{"compound": "Y₂Al₃Si₂", "space_group": "C2/m", "method": "r2SCAN", "Y root mean square displacement (1D RMSD) at 298 K [Å]": 0.067, "Al root mean square displacement (1D RMSD) at 298 K [Å]": 0.091, "Si root mean square displacement (1D RMSD) at 298 K [Å]": 0.074}
{"compound": "Lu₃TaO₇", "space_group": "C222₁", "method": "r2SCAN", "powder SHG coefficient [pm/V]": 0.20, "largest second-harmonic generation d coefficient for all-parallel polarisations [pm/V]": 0.27, "Miller's ratio [pm/V]": 0.006}
{"compound": "SrFe₃(PO₄)₃", "space_group": "Imma", "system": "at 600 kelvin", "method": "r2SCAN+U", "intragrain lattice thermal conductivity along a for a grain size of 100 nm [W/m-K]": 1.6, "b-axis κph within one 100 nm crystallite [W/m-K]": 1.4, "intragranular κ_lat along the c axis (grain size 100 nm) [W/m-K]": 2.1}
{"compound": "SrSi₇P₁₀", "space_group": "P1", "system": "at 600 kelvin", "method": "r2SCAN", "lattice thermal conductivity κL in the a direction [W/m-K]": 1.2, "κL,b [W/m-K]": 1.1, "lattice part of the thermal conductivity along c [W/m-K]": 1.0}
{"compound": "A15 Ti₃Pt", "system": "Ti 2p XPS peak, reference: titanium, in space group 194", "method": "r2SCAN", "Fermi-level-referenced binding energy (BE) [eV]": 453.46, "core-level shift [eV]": -0.34, "core-level shift in the initial-state approximation [eV]": -0.29, "final-state relaxation component of ΔBE [eV]": -0.05}
{"compound": "rutile tin dioxide", "space_group": "P4₂/mnm", "system": "at 600 kelvin", "method": "r2SCAN", "median free path ℓ of the phonons that carry heat [nm]": 31, "median group velocity of heat-carrying phonons [km s⁻¹]": 3.7, "median relaxation time τ of the heat carriers [ps]": 7.9}
{"compound": "Pr₄O₄Se₃", "space_group": "Amm2", "method": "r2SCAN", "average on-site force constant of Pr [N/m]": 195, "average on-site force constant of O [N/m]": 152, "average on-site force constant of Se [N/m]": 85}
{"compound": "NiU₃O₁₀", "space_group": "P1̄", "method": "r2SCAN+U", "calculated direct gap Eg^dir [eV]": 2.15, "bandgap calculated with spin–orbit coupling (SOC) [eV]": 1.80}
{"compound": "trigonal selenium", "space_group": "P3₁21", "system": "hole carriers", "method": "HSE06+SOC", "300 K Seebeck coefficient when doped to 1e+18 carriers per cubic centimeter [μV K⁻¹]": 623, "300 K Seebeck coefficient when doped to 1e+19 carriers per cubic centimeter [μV K⁻¹]": 424, "300 K Seebeck coefficient when doped to 1e+20 carriers per cubic centimeter [μV K⁻¹]": 228, "300 K Seebeck coefficient when doped to 1e+21 carriers per cubic centimeter [μV K⁻¹]": 55}
{"compound": "Ba₂RhNbO₆", "space_group": "P6₃/mmc", "system": "at 600 kelvin", "method": "r2SCAN", "phonon thermal conductivity (κph) [W/m-K]": 2.5, "lattice contribution to thermal conductivity in the isotopically pure limit [W/m-K]": 2.5, "lattice thermal conductivity at a crystallite size of 100 nm [W/m-K]": 2.1, "lattice thermal diffusivity αL [mm²/s]": 0.89, "CV/V [MJ/(m³ K)]": 2.83, "heat-capacity-weighted anharmonic phonon linewidth as a percentage of frequency": 3.5}
{"compound": "SrZnAsF", "space_group": "P4/nmm", "method": "HSE06+SOC", "Seebeck coefficient at zero doping and 900 K with 1/τ(E) ∝ DOS(E) [μV K⁻¹]": -731}
{"compound": "PdAg₂S", "space_group": "Cmcm", "system": "conduction electrons", "method": "r2SCAN+SOC", "remark": "The undoped crystal's own electrons and holes change the coefficient by 10 μV/K or more up to 10²¹ per cm³ at 300 K, up to 10²¹ at 600 K and up to 10²¹ at 900 K, and the second set's often at heavier doping and lower temperature too. Those values hang on the overlap, and on giving electrons and holes the same relaxation time. r2SCAN can close a real gap. HSE06 gives these bands no gap", "highest power factor normalised by the relaxation time at 300 K [×10¹⁰ W/(m K² s)]": 0.12, "highest power factor normalised by the relaxation time at 600 K [×10¹⁰ W/(m K² s)]": 1.4, "highest power factor normalised by the relaxation time at 900 K [×10¹⁰ W/(m K² s)]": 5.7}